First-principles data

the gas-phase dissociative ionization e⁻ + GeCl3I → GeCl3 + I⁺ + 2 e⁻
functional: PBE0-D3(BJ)//ωB97X-D3(BJ)
remark: not checked against measurements
thermochemical threshold Eth(0 K): 12.88 eV

reaction Si2H6* → 2 SiH3* on Si-terminated C49-TiSi2(021) (axes a < c < b)
functional: optB88-vdW//rev-vdW-DF2
remark: the same calculation in rev-vdW-DF2 missed its lab check; the path may rise further; only an estimate, as no saddle converged; further bonds break past the saddle
Ea from the adsorbed reactant: 0.17 eV
apparent activation barrier, referenced to the gas-phase reactant: -0.22 eV

D019 WIr3, r2SCAN structure
functional: HSE06 + Boltzmann transport with a constant relaxation time
remark: the same calculation in r2SCAN missed its lab check on Hall coefficients for a constant mean free path; a component's sign depends on the scattering that is assumed
initial slope dρ_H/dB of the ordinary Hall resistivity for B ∥ a at 295 K (negative if electron-like): 0.208 ×10⁻¹⁰ m³/C
normal Hall coefficient at 295 K in a weak magnetic field parallel to c (negative for n-type conduction): 4.41 ×10⁻¹⁰ m³/C
orientationally averaged weak-field ordinary Hall coefficient at 295 K: 1.61 ×10⁻¹⁰ m³/C

otherwise H-covered Si(001)-2×1, with its top layer of Ge, band of the symmetric Ge-B stretch of BH2 bonded to two Ge (one mode per cell) at the reacting site after the step B2H6(g) → BH3* + BH3(g) (at the two atoms of one dimer (bare Ge and bare Ge)), 2.4 nm² cell
functional: r2SCAN+rVV10
remark: the product may have lower forms
harmonic normal-mode frequency: 471 1/cm
harmonic wavenumber with deuterium substituted for hydrogen: 444 1/cm

single Nb adatom on substrate-free graphene with a Stone-Wales defect
functional: HSE06+rVV10 on r2SCAN+rVV10 geometries
remark: the same calculation in r2SCAN+rVV10 missed its lab check
−ΔE_ads at the most stable site, relative to the free atom: 3.01 eV
energy at the top of the pass-through barrier, relative to the atom far from the sheet: 0.73 eV
energy of the most strongly bound site measured from the adatom state on the pristine sheet: -1.81 eV
ETS for penetration vs. adatom on the pristine sheet: 1.93 eV

CH3NC(CH3)NCH* dissociation to CH3NC(CH3)NC* + H* at the (10-15) surface of ruthenium
functional: harmonic transition-state theory on rev-vdW-DF2
remark: this method missed its lab check on barriers
log₁₀ of the forward rate constant kf (s⁻¹) at 200 °C: 10.8
log₁₀ of the forward rate constant kf (s⁻¹) at 300 °C: 11.4
log₁₀ of the forward rate constant kf (s⁻¹) at 400 °C: 11.8
log10 kb (s⁻¹ per site, unit coverages) at 300 °C: 6.0

H interstitial in amorphous In-Ga-Zn-O (In:Ga:Zn = 2:3:1), 174-atom sample no. 5, Fermi level at the conduction band minimum, against ½H2
functional: HISS
remark: a learned potential made the glass; not checked against measurements; includes a lasting rearrangement of the glass
energy of formation at the most favourable site as a hydroxyl group with two neighbouring trapped electrons (charge -1): -0.05 eV

HfO2/SiO2/strained-Si0.75Ge0.25(001) stack (Si in-plane lattice parameter), O atom (bonded to 2 Si at 1.61 to 1.62 Å with an angle of 137°; 4.0 Å from the defect's centre; 2.1 Å into the amorphous SiO2 from the SiO2/HfO2 interface nearest the channel's upper face) at interstitial H (charge -1; 2.2 Å into the amorphous SiO2 from the Si0.75Ge0.25/SiO2 interface at the channel's upper face) in a stack
functional: DFT-HSE06
remark: one small model of the interface; the alloy is an ordered stand-in; includes a wider rearrangement of the stack; atoms move off their sites
oxygen partial atomic charge (IAO scheme, ground state): -0.93 e

amorphous InGaZnO4 with a low mass density of 5.24 g cm⁻³, Zn atom (bonded to 4 O; 2.76 Å from the defect) at an O vacancy (charge +2; the missing O was bonded to 3 In and 1 Zn; nearest metals In at 2.4 Å, In at 2.6 Å, Zn at 2.8 Å, In at 3.2 Å and Zn at 3.3 Å)
functional: LAK on r2SCAN geometries
remark: such values missed their lab check; a learned potential made the glass; includes a lasting rearrangement of the glass
⁶⁷Zn quadrupolar coupling constant C_Q: 27.7 MHz

adsorbate-free amorphous HfO2, etch step CH3F(g) → CH3 (on 1 O) + F (on 1 Hf) (CH3F breaking its C-F bond), 1.19 nm² cell
functional: rev-vdW-DF2//r2SCAN+rVV10
remark: not checked against measurements; one patch of a glass that a learned potential made
intrinsic activation energy (relative to the adsorbed reactant): 1.02 eV
transition-state energy relative to the separated reactants: 0.13 eV
barrier height for the reverse reaction: 1.85 eV

cubic BAs [F-43m], P on B's site
functional: DFT-HSE06
E(2+/+) - E_VBM: 0.94 eV
E_CBM - E(2+/+): 0.89 eV
E(+/0) - E_VBM: 1.35 eV
E_CBM - E(+/0): 0.48 eV

isolated Ir adatom at an Ag-alloyed B-type step edge on Ir(111) (Ag in alternate edge sites)
functional: transition-state theory on r2SCAN+rVV10
remark: this method missed its lab check on barriers; the adatom is metastable, as it's lower once it enters or rearranges the surface; the added element's arrangement is assumed
adatom jump rate per path on the terrace at 25 °C: 8500 s⁻¹
adatom jump rate per path on the terrace at 100 °C: 430000 s⁻¹
adatom jump rate per path on the terrace at 250 °C: 3.7e+07 s⁻¹
adatom jump rate per path on the terrace at 400 °C: 4.4e+08 s⁻¹

wurtzite aluminium nitride [P63mc], substitutional P impurity at the N site (P_N), charge +3, spin 1/2, about C1 symmetry
functional: DD-PBE0 on HSE06 geometries
remark: a lower, rearranged state exists
net unpaired spin on all aluminum atoms combined: 0.14 electrons
net unpaired spin on all nitrogen atoms combined: 0.33 electrons
net unpaired spin on all phosphorus atoms combined: 0.53 electrons

gas-phase silylation Ru(Me-amd)2(CO)2 + SiH4 → Ru(Me-amd)(SiH3)(CO)2 + HMe-amd, HMe-amd: N,N'-dimethylacetamidine, Me-amd: N,N'-dimethylacetamidinate
functional: r2SCAN-D4//ωB97X-D3(BJ) (ωB97X-V for some structures)
remark: not checked against measurements
ΔHr(T = 298 K): 4.7 kJ mol⁻¹

hydroxylated anatase TiO2(001) with 4.7×10¹⁴ cm⁻² terminal OH groups, reaction O-TiCl3* + H2O → O-TiCl2(OH)* + HCl (co-reactant's ligand exchange; following O-H* + TiCl4 → O-TiCl3* + HCl; the grafted Ti is bonded to one O and one OH of the surface), 1.28 nm² cell
functional: transition-state theory on rev-vdW-DF2//r2SCAN+rVV10
remark: r2SCAN+rVV10 missed its lab check on barriers; a higher saddle may lie on the way; the barrier may be largely the molecule's release from another site
log₁₀ of the first-order rate constant for reaction from the adsorbed state, in s⁻¹, at 300 °C: 5.5
log₁₀ of the first-order rate constant for reaction from the adsorbed state, in s⁻¹, at 400 °C: 6.5

alpha-quartz silicon(IV) oxide, Si self-interstitial (Si_i), net spin 0 μB at charge +4 and 1 μB at charge +3, in a metastable form at charge +3
functional: DFT-HSE06
remark: one charge is never the lowest (negative U); an unsure charge correction; one vibration describes it poorly; such values missed their lab check
Huang-Rhys parameter for charge state +4, from the relaxed geometry of charge state +3: 84
effective phonon frequency ħΩ for charge state +4 in the +4/+3 configuration coordinate diagram: 39 meV
effective phonon frequency ħΩ for charge state +3 in the +4/+3 configuration coordinate diagram: 22 meV